HoZnCH (P4/nmm)
functional: DFT-HSE06
remark: 4f levels left out
calculated E<sub>g</sub> (direct): 0.63 eV

Tl<sub>2</sub>HgBr<sub>4</sub> (No. 123)
functional: r2SCAN+rVV10
lowest zone-centre optical mode frequency: 18 cm^-1
highest zone-centre vibrational frequency including the LO shift: 209 cm^-1
average frequency of the IR-active modes: 35 cm^-1

Rb<sub>2</sub>Cu<sub>2</sub>GeS<sub>4</sub> (No. 21)
functional: rev-vdW-DF2
crystallographic density D<sub>x</sub>: 3.75 g cm⁻³

W<sub>4</sub>Al (No. 87)
functional: DFT-PBE
ΔH<sub>f</sub>: 0.0 eV/atom